{"compound": "ZnTe(110) [F-43m]/NaScO2(10-14) [R-3m] stack", "method": "r2SCAN+rVV10", "work of separation W_sep [J/m²]": 0.341, "minimum distance across the interface d_min [Å]": 1.96, "dipole-induced potential shift at the interface [eV]": 1.09}
{"compound": "BaO(100) [Fm-3m]/K2Se(110) [Fm-3m] junction, coincidence cell 2", "method": "r2SCAN+rVV10 with HSE06 band edges", "valence band offset (BaO relative to K2Se) [eV]": -0.113, "conduction band offset (BaO relative to K2Se) [eV]": 0.153}
{"compound": "Pt(110) [Fm-3m]/PtTe(0001) [R-3m] stack", "method": "r2SCAN+rVV10", "work of separation W_sep [J/m²]": 2.19, "minimum distance across the interface d_min [Å]": 2.48, "work function difference (Pt minus PtTe) [eV]": 0.661}
{"compound": "GaN(11-20) [P6_3mc]/MgGeN2(010) [Pna2_1] junction", "method": "r2SCAN+rVV10 with HSE06 band edges", "valence band offset (GaN relative to MgGeN2) [eV]": 0.643, "conduction band offset (GaN relative to MgGeN2) [eV]": -0.323}
{"compound": "InSb/amorphous SiO2", "method": "r2SCAN meta-GGA", "remark": "a learned potential made the glass", "effective workfunction Φ_eff [eV]": 4.05, "work function of the metal surface exposed by separating the interface [eV]": 3.94, "work per unit area to separate the interface without relaxation [J/m²]": 0.191}
{"compound": "InAs/In0.75Al0.0625Ga0.1875As on In0.75Al0.25As(001)", "method": "HSE06+SOC", "conduction band offset (In0.75Al0.0625Ga0.1875As relative to InAs) [eV]": 0.112, "valence band offset (InAs relative to In0.75Al0.0625Ga0.1875As) [eV]": 0.0970, "computed Eg(InAs) [eV]": 0.316, "computed Eg(In0.75Al0.0625Ga0.1875As) [eV]": 0.525}
{"compound": "TaC(100) [Fm-3m]/RuAl(100) [Pm-3m] stack", "method": "r2SCAN+rVV10", "work of separation W_sep [J/m²]": 4.32, "minimum distance across the interface d_min [Å]": 2.10, "work function difference (TaC minus RuAl) [eV]": -0.869}
{"compound": "TiAl(001) [P4/mmm]/PtTe2(0001) [P-3m1] stack", "method": "r2SCAN+rVV10", "work of separation W_sep [J/m²]": 2.40, "minimum distance across the interface d_min [Å]": 2.63, "work function difference (TiAl minus PtTe2) [eV]": 0.214}
{"compound": "ZrS2(0001) [P-3m1]/PbTe(100) [Fm-3m] junction", "method": "r2SCAN+rVV10 with HSE06 band edges", "valence band offset (ZrS2 relative to PbTe) [eV]": -1.47, "conduction band offset (ZrS2 relative to PbTe) [eV]": -0.180}
{"compound": "ZnF2(100) [P4_2/mnm]/Na2HgO2(001) [I4/mmm] stack", "method": "r2SCAN+rVV10", "work of separation W_sep [J/m²]": 0.241, "minimum distance across the interface d_min [Å]": 2.46, "dipole-induced potential shift at the interface [eV]": 0.834}
{"compound": "GeTe(11-20) [R3m]/As2Se3(010) [P2_1/c] stack", "method": "r2SCAN+rVV10", "work of separation W_sep [J/m²]": 0.369, "minimum distance across the interface d_min [Å]": 3.26, "dipole-induced potential shift at the interface [eV]": 0.223}
{"compound": "Ag(111)/anatase-type TiO2(001)", "method": "r2SCAN+rVV10", "remark": "this method failed a lab check: a work of adhesion's change between two substrates", "work of separation W_sep [J/m²]": 0.720, "Wad (capped at 2γ_metal) [J/m²]": 0.724, "equilibrium wetting angle θeq [degrees]": 115}